Simulation summary

formula & symmetry & case & functional & remark & result & experiment \\
\hline
SnO2 & Pnma & - & r²SCAN & without LO-TO splitting & highest phonon wavenumber at q = 0 (without LO–TO splitting) 652 cm⁻¹ & SnO2 (rutile, P42/mnm): highest zone-centre phonon = 776 cm⁻¹ (B2g Raman) \\
orthorhombic Y$_{4}$Se$_{3}$SCl$_{4}$ & Fmm2 & [100]–[001] shear strain: +0.75% & DSH & - & computed direct band gap 4.269 eV & - \\
orthorhombic Sr$_{2}$Mn$_{4}$PbGe$_{3}$ & Amm2 & - & PET-OMat-S (machine-learned potential) & - & heat of formation -0.18 eV per atom & - \\
monoclinic PtSeTe & P2$_{1}$/m & - & optB88-vdW & - & computed energy gap 0.00 eV & - \\